First-principles data

interstitial H near the interface of monoclinic HfO2(001) on amorphous SiO2 (1.5 Å into the amorphous SiO2 from interface 1, bonded to 1 O at charge +1, bonded to 1 Hf + 1 Si at charge -1) was studied in HSE06 hybrid DFT (remark: one site in one model; this method missed its lab check), where its defect level (+1/-1) measured from the valence band edge of monoclinic HfO₂ equals 4.05 eV, its E_CBM(monoclinic HfO₂) − ε(+1/-1) equals 1.63 eV, its (+1/-1) charge transition level above the VBM of amorphous SiO₂ equals 4.59 eV and its (+1/-1) charge transition level below the CBM of amorphous SiO₂ equals 2.88 eV.